Calculated properties

compound & symmetry & case & theory & theoretical VBM–CBM gap [eV] \\
\hline
Cd2 Mg1 Se4 Zn1 & Pc, monoclinic & periodic 2/2 multilayer & PBE+D3(BJ) & 1.01 \\
Al1 C1 Cr1 Nb1 & P6₃mc, hexagonal & - & LDA & 0.00 \\
Mo1 S1 Se1 & - & two-dimensional structure, bilayer, 180° twist, S above a hollow site & HSE06 & 1.44 \\
Cd2 Ge1 N4 Si1 & P3m1, trigonal & periodic 1/1 multilayer & PBEsol & 0.00 \\
TiMoN2 & P-6m2 & - & revTPSS & 0.00 \\
KLaTi2O6 & Pmm2 & - & GW (G0W0 from PBE) & 3.34 \\
Ba2 Nb1 O6 Ti1 & P4/mmm, tetragonal & - & PBEsol & 0.00 \\
Se4 Sn1 Zr1 & P3m1, trigonal & - & PBE0 & 1.70 \\
In1 N2 Sc1 & I4₁/amd, tetragonal & - & LDA & 1.52 \\
LaLu2AlO6 & R3 & - & mBJ & 4.43 \\
WSSe & - & sheet, two layers, turned 180°, S over Se & PBE+D3(BJ) & 1.09 \\
Ag2 Al1 In1 Te4 & P222₁, orthorhombic & periodic 2/2 multilayer & LDA & 0.52 \\